According to PBEsol, Cs2Ge2Se5 (P2_1/c) (remark: without LO-TO splitting) has a highest phonon wavenumber at q = 0 (without LO–TO splitting) of 322 1/cm.
At the PBEsol+DMFT level, Mg3HfRh8 (P3m1) shows a largest persistent d-electron local moment in the paramagnet of 0.080 μB, a largest instantaneous d-shell magnetic moment of 1.241 μB and a m*/m_band of 1.146.
At the PBEsol level, Be6CdHgSe8 (F-43m) shows a compression modulus of 71 GPa.
At the HISS level, La2Co4MgZn (Amm2) (lattice parameters set to Sc2Co4MgZn values) shows a calculated bandgap energy of 0.0 eV.
At the LDA level, TiTaO4 (C2/m) shows a net magnetization of 0.1 μB/atom.
According to LDA, C16H22Br6F2N2Si (P-1) (remark: doubtful) has a directionally averaged hole effective mass (harmonic mean) of 4.797 m0.
According to CHGNet 0.3.0 (machine-learned potential), LiBiSi2O6 (R3) has a compression modulus of 177 GPa.
At the r²SCAN+rVV10 level, Sc4PtAu2Ga (R-3m) shows a DOS within ~0.2 eV of EF of 0.596 states/eV per atom.